Computed values

- (112) surface of tetragonal (P42/nmc) HfO2, indexed on the primitive cell, with water at a chemical potential of -1.5 eV from a free molecule's energy at 0 K, lowest termination found: r2SCAN+rVV10 (remark: this method missed its lab check) surface energy 1.56 J/m²
- m-Hf0.5Zr0.5O2(-101) surface (P21/c phase), with water at a chemical potential of -1.5 eV from a free molecule's energy at 0 K, lowest termination found: r2SCAN+rVV10 (remark: this method missed its lab check) surface energy 1.59 J/m²
- the (010) surface of polar orthorhombic (Pca21) ZrO2, polar axis c, with water at a chemical potential of -1.5 eV from a free molecule's energy at 0 K, lowest termination found: r2SCAN+rVV10 (remark: this method missed its lab check) surface energy 1.67 J/m²